DD-RSH-CAM run on zinc-blende indium monophosphide in F-43m, Au on the In site (AuIn) (remark: this charge state isn't settled) finished: minimum Au–P interatomic distance in charge state +1 = 2.41 Å, Δr(Au) from the lattice site, q = +1 = 0.08 Å